Computed values

* NaCaYMoO6 (#4): a switching path (energies and Berry phases in r2SCAN) intrinsic coercive electric field E_c 47.7 MV/cm
* barium zincate (#152): a symmetry test for polarity (on r2SCAN+rVV10's structure) intrinsic coercive electric field E_c 0 MV/cm
* La3GaO6 (#36): a switching path (energies and Berry phases in r2SCAN+rVV10) intrinsic coercive electric field E_c 172.6 MV/cm
* CuZn2GaS4 (I-42m): a symmetry test for polarity (on r2SCAN's structure) intrinsic coercive electric field E_c 0 MV/cm
* CdBeSe2 (#33): a switching path (energies and Berry phases in r2SCAN+rVV10) intrinsic coercive electric field E_c 40.9 MV/cm